Computed values

DFT (PBEsol) run on Ag2SrTe2 in P-3m1, trigonal finished: hole eff. mass (directional harmonic avg.) = 0.183 mₑ
r2SCAN meta-GGA run on Sn2NiPd9 in P4/mmm, tetragonal, Cd_{Pd} defect (site 2 of 4), dopant: Cd, 11.1% (remark: doubtful: the run may have ended in a false, metastable or unconverged electronic or spin state) finished: near-Fermi-level density of states (DOS, window half-width ≈ 0.4 eV) = 0.613 states/eV per atom, spin polarization near E_F = -35.29 %, net spin magnetisation per cell = 1.444 Bohr magnetons, largest local spin magnetic moment μ_spin = 1.058 Bohr magnetons